When Ruddlesden-Popper Sr3Ti2O7 with 4 Ba for Sr in 2 formula units (lowest arrangement found, stress-free, space group I4/mmm, the ideal Ruddlesden-Popper cell's axes a ≤ b) is calculated with LDA (remark: the same calculation in r2SCAN+rVV10 missed its lab check; functionals disagree on whether it's polar), the soft-mode fraction of the ionic dielectric constant along a is 0.96 and the fraction of the b-axis ionic permittivity due to the soft mode is 0.96.